Simulation summary

bcc mercury, r2SCAN lattice parameters and atomic positions by DFT-PBEsol (remark: the lattice has imaginary phonons at 295 K in one or more functionals) => Fermi velocity averaged over the Fermi surface 12.6 ×10⁵ m/s
AlB2-type magnesium diboride (P6/mmm, #191), r2SCAN lattice parameters and atomic positions by DFT-r2SCAN => Fermi velocity averaged over the Fermi surface 9.58 ×10⁵ m/s